First-principles data

According to transition-state theory on HSE06-D3(BJ)//r2SCAN+rVV10, the etch step (*Ge)(*Si)GeF2 + HF(g) + H2O(g) → (*Si)GeF3 + *GeH + H2O(g) (HF breaking the Ge-Ge back bond, with H2O as the proton's relay; once the site has reacted with 1 HF) on hydrogen-passivated Si0.5Ge0.5(100)-2×1 surface with a single H bonded to every dimer atom (the Ge whose 2.42 Å bond is severed, initially bonded to F (1.75, 1.77 Å), Si (2.39 Å) and Ge (2.42 Å), simulation cell of 1.22 nm²) (remark: r2SCAN+rVV10 missed its lab check on barriers; one random arrangement of the alloy) has a log10 of the forward rate constant (s⁻¹) at 25 °C, starting from the adsorbed reactant of -18.4, a log10 of the forward rate constant (s⁻¹) at 250 °C, starting from the adsorbed reactant of -5.4 and a log10 of the forward rate constant (s⁻¹) at 600 °C, starting from the adsorbed reactant of 1.4.
According to transition-state theory on HSE06-D3(BJ)//r2SCAN+rVV10 with a CCSD(T) cluster correction, the reaction O-H* + SiCl4 + MeNH2 → O-SiCl3* + MeNH2·HCl (first ligand exchange) on α-cristobalite SiO2(101) with 4.9 single silanols per nm² (1.63 nm² cell) (remark: r2SCAN+rVV10 missed its lab check on barriers) has a log_10 k(100 °C) for barrier crossing by the adsorbed reactant (k in s⁻¹) of 3.6, a log_10 k(200 °C) for barrier crossing by the adsorbed reactant (k in s⁻¹) of 5.3, a log_10 k(300 °C) for barrier crossing by the adsorbed reactant (k in s⁻¹) of 6.3 and a log_10 k(400 °C) for barrier crossing by the adsorbed reactant (k in s⁻¹) of 7.0.